First-principles data

## Mg5N2TeCl2 (I4/mmm, no. 139)
r2SCAN+rVV10 results
shear modulus: 30 GPa
Young's modulus: 72 GPa